{"formula": "amorphous InGaZnO4 generated with a cooling rate of 270 K/ps", "case": "O atom (bonded to 1 In and 2 Zn at 1.91 to 2.03 Å), undefected host, quenched structure no. 3", "xc": "HSE06 on r2SCAN geometries", "remark": "such values missed their lab check; a learned potential made the glass", "electric quadrupole coupling constant C_Q of the O-17 nucleus [MHz]": 4.90}